| crystal | system | functional | Cu Hirshfeld charge [e] | total Hirshfeld charge of the acac fragment [e] | Hirshfeld population charge on the pyridine ligand [e] | Hirshfeld atomic spin population of copper | sum of Hirshfeld atomic spin populations over the acac ligand | Hirshfeld spin population on the pyridine ligand |
|---|---|---|---|---|---|---|---|---|
| gaseous Cu(acac)(py)⁻ | doublet, anion of: (acetylacetonato)(pyridine)copper | ωB97X-D3(BJ) | 0.32 | -0.62 | -0.70 | 0.03 | 0.00 | 0.97 |